{"compound": "β-Si₃N₄", "system": "Hᵢ–P_Si center, charge -2, atom: Si with 4 N at 1.74 to 1.81 Å and 1 P at 2.23 Å, 2.2 Å from the defect", "method": "r2SCAN", "QTAIM atomic charge of Si in the ground state [e]": 3.03, "defect-induced change in the Bader charge on silicon [e]": -0.05}
{"compound": "quartz (SiO₂)", "space_group": "P3₂21, No. 154", "system": "Hᵢ–V_O center, q = -1", "method": "r2SCAN", "q_Bader(Si) for one atom 3.5 Å from the defect center [e]": 3.23, "q_Bader(Si) for one atom 4.1 Å from the defect center [e]": 3.22}